Calculated properties

InPtBa3 (No. 12)
functional: r²SCAN
mean Bader basin volume (Ba): 37.5 Å³
mean Bader basin volume (Pt): 44.2 Å³
mean Bader basin volume (In): 59.0 Å³

RhMnP (No. 189)
functional: r²SCAN
mean Bader basin volume (Mn): 10.3 Å³
mean Bader basin volume (Rh): 15.3 Å³
mean Bader basin volume (P): 14.7 Å³

SnIrZr6 (No. 200)
functional: r²SCAN
mean Bader basin volume (Zr): 17.9 Å³
mean Bader basin volume (Ir): 31.0 Å³
mean Bader basin volume (Sn): 29.2 Å³

SnPdSm (No. 62)
functional: r²SCAN
mean Bader basin volume (Sm): 19.5 Å³
mean Bader basin volume (Pd): 23.9 Å³
mean Bader basin volume (Sn): 25.2 Å³

Mn11Cu7O24 (No. 1)
functional: r2SCAN+U
mean Bader basin volume (Cu): 11.8 Å³
mean Bader basin volume (Mn): 7.4 Å³
mean Bader basin volume (O): 11.5 Å³

SrS2O7 (No. 2)
functional: r²SCAN
mean Bader basin volume (Sr): 18.1 Å³
mean Bader basin volume (S): 3.8 Å³
mean Bader basin volume (O): 18.2 Å³

CdK2RbH5 (No. 140)
functional: r²SCAN
mean Bader basin volume (Rb): 29.3 Å³
mean Bader basin volume (K): 22.5 Å³
mean Bader basin volume (Cd): 25.0 Å³
mean Bader basin volume (H): 15.1 Å³

LaMg3Co8 (R3m)
functional: r²SCAN
mean Bader basin volume (La): 19.9 Å³
mean Bader basin volume (Mg): 5.9 Å³
mean Bader basin volume (Co): 16.9 Å³

AlZn4Ca2Ge3 (No. 115)
functional: r²SCAN
mean Bader basin volume (Ca): 14.3 Å³
mean Bader basin volume (Zn): 17.8 Å³
mean Bader basin volume (Al): 15.2 Å³
mean Bader basin volume (Ge): 24.7 Å³

TbHSe (No. 187)
functional: r²SCAN
mean Bader basin volume (Tb): 15.5 Å³
mean Bader basin volume (H): 7.5 Å³
mean Bader basin volume (Se): 27.3 Å³

Bi2KRb5 (No. 187)
functional: r2SCAN+rVV10
mean Bader basin volume (Rb): 36.6 Å³
mean Bader basin volume (K): 29.3 Å³
mean Bader basin volume (Bi): 85.8 Å³

AlGa3Pd4 (No. 146)
functional: r²SCAN
mean Bader basin volume (Pd): 18.2 Å³
mean Bader basin volume (Ga): 12.5 Å³
mean Bader basin volume (Al): 6.9 Å³

Rb5PdAs2 (P63/mmc)
functional: r2SCAN+rVV10
mean Bader basin volume (Rb): 32.1 Å³
mean Bader basin volume (Pd): 32.6 Å³
mean Bader basin volume (As): 50.0 Å³

Al2MnTi3 (No. 65)
functional: r²SCAN
mean Bader basin volume (Ti): 11.6 Å³
mean Bader basin volume (Mn): 18.1 Å³
mean Bader basin volume (Al): 18.5 Å³

Cu4Pt3Sc2 (No. 12)
functional: r²SCAN
mean Bader basin volume (Sc): 9.5 Å³
mean Bader basin volume (Pt): 20.2 Å³
mean Bader basin volume (Cu): 12.9 Å³

V3Bi2S6 (No. 193)
functional: r²SCAN
mean Bader basin volume (Bi): 34.6 Å³
mean Bader basin volume (V): 9.2 Å³
mean Bader basin volume (S): 22.5 Å³

Ga4Ba3Ge2 (No. 12)
functional: r²SCAN
mean Bader basin volume (Ba): 29.3 Å³
mean Bader basin volume (Ga): 26.0 Å³
mean Bader basin volume (Ge): 30.7 Å³

CaCsSbI6 (No. 149)
functional: r2SCAN+rVV10
mean Bader basin volume (Cs): 41.5 Å³
mean Bader basin volume (Ca): 14.6 Å³
mean Bader basin volume (Sb): 23.2 Å³
mean Bader basin volume (I): 55.5 Å³

Sn2Pd2Rh4B (No. 139)
functional: r²SCAN
mean Bader basin volume (Rh): 15.9 Å³
mean Bader basin volume (Pd): 15.5 Å³
mean Bader basin volume (Sn): 15.6 Å³
mean Bader basin volume (B): 5.5 Å³

Mn5Sr5O13 (No. 83)
functional: r2SCAN+U
mean Bader basin volume (Sr): 15.3 Å³
mean Bader basin volume (Mn): 8.7 Å³
mean Bader basin volume (O): 12.5 Å³

Tl4Au3Rb (No. 123)
functional: r²SCAN
mean Bader basin volume (Rb): 27.3 Å³
mean Bader basin volume (Au): 29.4 Å³
mean Bader basin volume (Tl): 28.1 Å³

cubic SnCa2 (No. 225)
functional: r²SCAN
mean Bader basin volume (Ca): 18.0 Å³
mean Bader basin volume (Sn): 71.4 Å³

C12H9ClN2O2Ru (No. 2)
functional: r2SCAN+rVV10
mean Bader basin volume (N): 11.6 Å³
mean Bader basin volume (H): 6.5 Å³
mean Bader basin volume (Ru): 14.0 Å³
mean Bader basin volume (C): 10.1 Å³
mean Bader basin volume (O): 20.2 Å³
mean Bader basin volume (Cl): 34.2 Å³

AuSrF6 (No. 12)
functional: r²SCAN
mean Bader basin volume (Sr): 16.7 Å³
mean Bader basin volume (Au): 13.3 Å³
mean Bader basin volume (F): 13.9 Å³